DFT results

GAM run on ordered Hg0.25Mg0.75S (R3m, No. 160) finished: bulk elastic modulus = 52 GPa